Computed values

DFT-PBEsol run on Hf1 Y1 Zn2 (#123) finished: E_form = -0.26 eV atom⁻¹
DFT-r2SCAN run on TiW3Si8 (Pmmm) finished: E_form = -0.34 eV atom⁻¹